DFT results

- (101) surface of α-cristobalite SiO2 at a coverage of 4.9 NH2 nm⁻², MoOCl4 adsorbed, slab cell with a surface area of 1.63 nm²: transition-state theory on r2SCAN+rVV10 (remark: not checked against measurements; the slab has a lower form; the surface is metastable, as it has a lower form) Arrhenius Ea for molecular desorption at 250 °C 1.16 eV, log₁₀ of the Arrhenius prefactor for desorption of the intact molecule, in s⁻¹, at 250 °C 17.6, common logarithm of k_des in s⁻¹ for the molecularly adsorbed species leaving intact at 150 °C 3.8, common logarithm of k_des in s⁻¹ for the molecularly adsorbed species leaving intact at 250 °C 6.5, common logarithm of k_des in s⁻¹ for the molecularly adsorbed species leaving intact at 350 °C 8.3, common logarithm of k_des in s⁻¹ for the molecularly adsorbed species leaving intact at 450 °C 9.5
- H-terminated Si(100)-(2×1), one H per surface dimer atom, reaction Hf(OiPr)4 → HfC12H28O4(H)* (in which the surface's Si-H bond parts, with what it took from the surface in brackets; Hf(OiPr)4 = tetraisopropoxohafnium), slab cell with a surface area of 2.36 nm²: r2SCAN+rVV10 O–Si separation at the saddle point for the bond that forms 2.04 Å, dTS(Si–H) of the bond cleaved in the reaction 1.53 Å, TS imaginary frequency (lower bound) 70 cm^-1
- amorphous HfO2 film surface with an areal OH density of 6.7/nm², reaction C3H4F3S* + H* → CF3C2H4SH at a full inhibitor layer of CF3C2H4SH (bound by CF3C2H4SH + OH* → C3H4SF3* + H2O; 3.3 per nm²), slab cell with a surface area of 1.19 nm²: transition-state theory on r2SCAN+rVV10 (remark: this method missed its lab check on layers' densities and losses; no saddle was found; one patch of a glass that a learned potential made; the loss may only thin the layer) base-10 logarithm of the per-site net rate in s⁻¹ at 150 °C, assuming no competing reactions -8.2, base-10 logarithm of the per-site net rate in s⁻¹ at 250 °C, assuming no competing reactions -3.0, base-10 logarithm of the per-site net rate in s⁻¹ at 350 °C, assuming no competing reactions 0.4, base-10 logarithm of the per-site net rate in s⁻¹ at 450 °C, assuming no competing reactions 2.9
- Si0.5Ge0.5(100)-(2×1), with one H on each dimer atom, B2H6 adsorbed, 1.22 nm² cell: ωB97M-V//r2SCAN+rVV10 (remark: not checked against measurements; one random arrangement of the alloy) E_ads of the molecule (negative = bound) -0.27 eV
- bare tantalum(110), reaction Ru(EtCp)2 → C14H17Ru* + H* (by C-H scission; Ru(EtCp)2 = bis(ethylcyclopentadienyl)ruthenium), 1.23 nm² slab cell, gas phase at 10 Pa: transition-state theory on r2SCAN+rVV10 (remark: this method missed its lab check on sticking probabilities; with estimated vibrations) log10 kr (reverse reaction, kr in s⁻¹) at 250 °C 2.3, log10 of the reaction probability per impingement at T = 250 °C 0.0
- bare ruthenium(0001), reaction C2H5S* → C2H5* + S* at a full inhibitor layer of ethanethiol (bound by EtSH → C2H5S* + ½ H2; 6.3 per nm²), slab cell with a surface area of 1.57 nm²: transition-state theory on rev-vdW-DF2//r2SCAN+rVV10 (remark: r2SCAN+rVV10 missed its lab check on layers' densities and losses; its electronic state is in doubt; the loss may only thin the layer; the product can fall back, so it assumes a further step that takes 1 s; the products may lie far above their lowest places; with estimated vibrations) base-10 logarithm of the per-site net rate in s⁻¹ at 150 °C, assuming no competing reactions 0.4, base-10 logarithm of the per-site net rate in s⁻¹ at 250 °C, assuming no competing reactions 0.2, base-10 logarithm of the per-site net rate in s⁻¹ at 350 °C, assuming no competing reactions 0.1, base-10 logarithm of the per-site net rate in s⁻¹ at 450 °C, assuming no competing reactions 0.1
- bare platinum(111), reaction [C2H3O2]* + Ru(tmm)(CO)3 → [C2H3O2]Ru(tmm)(CO)2* + CO (Ru(tmm)(CO)3 = tricarbonyl(trimethylenemethane)ruthenium) at a full inhibitor layer of acetic acid (bound by AcOH → C2H3O2* + ½ H2; 7.2 per nm²), 1.67 nm² slab cell, gas phase at 10 Pa: transition-state theory on optB88-vdW//r2SCAN+rVV10 (remark: not checked against measurements; an unconfirmed saddle; with estimated vibrations) Arrhenius activation energy of the reaction from the adsorbed state at 250 °C 1.84 eV, log10 of the first-order rate constant for reaction of the adsorbed species, in s⁻¹, at 250 °C -6.0, log10 kr (reverse reaction, kr in s⁻¹) at 250 °C 7.5, log10 of the reaction probability per impingement at T = 250 °C -20.4
- hydroxylated monoclinic ZrO2(-111), with 4.5 bridging OH per nm², reaction MoCl5 → MoCl4* + Cl* at a full inhibitor layer of butanal (bound by butanal + H* → C4H9O*; 3.0 per nm²), less one molecule per cell,, 1.33 nm² cell, gas at 10 Pa: transition-state theory on HSE06-D3(BJ)//r2SCAN+rVV10 (remark: not checked against measurements; an unconfirmed saddle; the true top may be higher; with estimated vibrations) log10 of the reaction probability per impingement at T = 400 °C 0.0
- TiN(100) (clean surface), dicarbonyl(cyclopentadienyl)(ethyl)ruthenium adsorbed on a full inhibitor layer of butanethiol (bound by BuSH → C4H9S* + ½ H2; 5.6 per nm²), slab cell with a surface area of 1.78 nm²: optB88-vdW//r2SCAN+rVV10 (remark: not checked against measurements; its electronic state is in doubt; the reference layer relaxed to a lower form) E_ads of the molecule (negative = bound) -0.51 eV
- amorphous WO3 with 4.1 OH per nm² (a model of tungsten's native oxide), reaction O-H* + MoCl5 → O-MoCl4* + HCl at a full inhibitor layer of 3-hexyne (bound by hexyne + H* → C6H11*; 2.7 per nm²), less one molecule per cell,, 1.46 nm² cell, gas at 10 Pa: transition-state theory on optB88-vdW//r2SCAN+rVV10 (remark: not checked against measurements; from a constrained structure, not a true saddle; one patch of a glass that a learned potential made; the products lie above the transition state; with estimated vibrations) base-10 logarithm of the per-site net rate in s⁻¹ at 250 °C, assuming no competing reactions -0.1, base-10 logarithm of the per-site net rate in s⁻¹ at 400 °C, assuming no competing reactions 0.0, base-10 logarithm of the per-site net rate in s⁻¹ at 550 °C, assuming no competing reactions 0.0
- bare copper(111), reaction [C6H6N]* + Ru(EtCp)2 → EtCp* + [C6H6N]Ru(EtCp) (Ru(EtCp)2 = bis(ethylcyclopentadienyl)ruthenium) at a full inhibitor layer of aniline (bound by aniline → C6H6N* + ½ H2; 5.4 per nm²), less one molecule per cell,, 1.48 nm² slab cell, gas phase at 10 Pa: transition-state theory on rev-vdW-DF2//r2SCAN+rVV10 (remark: not checked against measurements; a higher saddle may lie on the way; a surface atom is drawn up, over an unknown barrier; an inhibitor lifts off the surface, over an unknown barrier; from a constrained structure, not a true saddle; the products lie above the transition state; with estimated vibrations) base-10 logarithm of the per-site net rate in s⁻¹ at 150 °C, assuming no competing reactions -40.0, base-10 logarithm of the per-site net rate in s⁻¹ at 250 °C, assuming no competing reactions -31.8, base-10 logarithm of the per-site net rate in s⁻¹ at 350 °C, assuming no competing reactions -26.3
- amorphous MoO3 with 4.1 OH per nm² (a model of molybdenum's native oxide), dimethylbis(methylcyclopentadienyl)hafnium adsorbed, 1.46 nm² cell: HSE06-D3(BJ)//r2SCAN+rVV10 (remark: not checked against measurements; one patch of a glass that a learned potential made) E_ads of the molecule (negative = bound) -0.94 eV
- bare tungsten(110), H2 adsorbed on a full inhibitor layer of C6H6 (bound by C6H6 → C6H5* + ½ H2; 2.7 per nm²), slab cell with a surface area of 1.48 nm²: r2SCAN+rVV10 (remark: this method missed its lab check on layers' densities and losses) E_ads of the molecule (negative = bound) -0.08 eV
- bare molybdenum(110), reaction MoO2Cl2 → MoO2Cl* + Cl* at a full inhibitor layer of CF3C2H4SH (bound by CF3C2H4SH → C3H4SF3* + ½ H2; 5.9 per nm²), less one molecule per cell,, slab cell with a surface area of 1.54 nm²: r2SCAN+rVV10 (remark: not checked against measurements; the reference layer relaxed to a lower form) reaction energy from the separated reactants to the adsorbed products -2.77 eV
- bare cubic TaN(100), distorted, inhibitor layer of acetic acid (bound by AcOH → C2H3O2* + ½ H2), 1.54 nm² cell: RPBE//r2SCAN+rVV10 (remark: r2SCAN+rVV10 missed its lab check on layers' densities and losses; its electronic state is in doubt; r2SCAN+rVV10's magnetism here may be an artefact) saturated surface coverage, with filling stopped when sites run out or the energy gain per further molecule is more than 1.3 eV below that of the first 5.2 molecules per nm²
- Ru(0001) surface covered by disordered RuO2 with 3.8 OH/nm² (Ru native-oxide model), dicarbonyl(cyclopentadienyl)(ethyl)ruthenium adsorbed, slab cell with a surface area of 1.57 nm²: rev-vdW-DF2//r2SCAN+rVV10 (remark: not checked against measurements; its electronic state is in doubt; one patch of a glass that a learned potential made) E_ads of the molecule (negative = bound) -0.82 eV
- amorphous Si3N4 with 4.3 F and 4.3 NH per nm², reaction N-H* + Mo(PhEt)2 → N-Mo(PhEt)(PhEt·H)* (Mo(PhEt)2 = bis(ethylbenzene)molybdenum), 1.16 nm² cell: r2SCAN+rVV10 (remark: one patch of a glass that a learned potential made; the slab has a lower form) TS imaginary frequency (lower bound) 1257 cm^-1
- non-crystalline Al2O3 with an areal fluorine density of 7.2 atoms nm⁻², tetrakis(tert-butoxo)hafnium adsorbed, slab cell with a surface area of 2.22 nm²: r2SCAN+rVV10 (remark: not checked against measurements; includes a rearrangement of the surface; one patch of a glass that a learned potential made; the slab has a lower form) E_ads of the molecule (negative = bound) -2.80 eV
- bare C54-phase TiSi2(001), reaction C6H9* + H2O → hexyne + OH* at a full inhibitor layer of 3-hexyne (bound by hexyne → C6H9* + H*; 2.6 per nm²), slab cell with a surface area of 1.57 nm²: RPBE//r2SCAN+rVV10 (remark: r2SCAN+rVV10 missed its lab check on layers' densities and losses; the slab has a lower form) transition-state energy relative to the adsorbed state 0.19 eV, apparent activation energy relative to the separated reactants 0.55 eV, max ΔE‡ from a minimum on the path 0.42 eV, reaction energy from the separated reactants to the adsorbed products -0.54 eV, E(separated products) − E(separated reactants) -0.60 eV, overall energy change from isolated reactants to isolated products (with annealing of the surface) -0.90 eV
- amorphous InGaZnO4 film surface with an areal OH density of 6.9/nm², reaction MoOCl4 → MoOCl3* + Cl*, slab cell with a surface area of 1.16 nm²: optB88-vdW//r2SCAN+rVV10 (remark: not checked against measurements; one patch of a glass that a learned potential made; other bonds change too; the slab has a lower form) reaction energy from the separated reactants to the adsorbed products -2.29 eV
- bare Co(0001), reaction C2H5O* + H2O → EtOH + OH* at a full inhibitor layer of ethanol (bound by EtOH → C2H5O* + ½ H2; 5.4 per nm²), 1.47 nm² cell: rev-vdW-DF2//r2SCAN+rVV10 (remark: r2SCAN+rVV10 missed its lab check on layers' densities and losses; the top comes before the co-reactant splits) apparent activation energy relative to the separated reactants 0.25 eV
- model native oxide of Cu: Cu2O(100), bridging OH coverage 5.6 per nm², reaction Ru(cymene)(chd) → C16H21Ru* + H* (by C-H scission, and then H2O leaves to the gas, taking the surface's OH with it; Ru(cymene)(chd) = (1,3-cyclohexadiene)(p-cymene)ruthenium), slab cell with a surface area of 1.43 nm²: r2SCAN+rVV10 (remark: not checked against measurements; the gaseous product is hardly bound there) reaction energy from the separated reactants to the adsorbed products 0.08 eV